Computed values

Li-Pt-Al compound Li2Pt5Al (space group Pbam), (021) slab by DFT-r2SCAN => surface energy 1.73 J/m²
AlSi3C3N (space group R3m), (11-20) slab by DFT-r2SCAN => surface energy 2.92 J/m²
TeO2 (space group I-42d), (312) slab by r²SCAN+D4 => surface energy 0.45 J/m²
CrWO3 (chromium tungsten oxide) (space group R-3), (0001) slab by r²SCAN+U => surface energy 1.87 J/m²
Zr3Ti3MnSb2 (space group P-62m), (11-20) surface by DFT-r2SCAN => surface energy 1.52 J/m²
CaFe4As12 (space group Im-3), (110) surface by DFT-r2SCAN => surface energy 1.09 J/m²
AgZrNS (space group Pmn21), (010) surface by DFT-r2SCAN => surface energy 0.35 J/m²
orthorhombic perovskite ScAlO3, (012) slab by DFT-r2SCAN => surface energy 1.86 J/m²
Sc3NiC4 (scandium nickel carbide) (space group Immm), (114) slab, non-spin-polarized by DFT-r2SCAN => surface energy 1.97 J/m²
RaCdO2 (radium cadmium oxide) (space group I4/mcm), (001) slab by DFT-r2SCAN => surface energy 0.64 J/m²
Cr5Mn4FeH10 (space group P4/m), (210) surface by DFT-r2SCAN => surface energy 1.56 J/m²
Mg2GaSbN4 (space group Pmn2_1), (110) slab by DFT-r2SCAN => surface energy 1.44 J/m²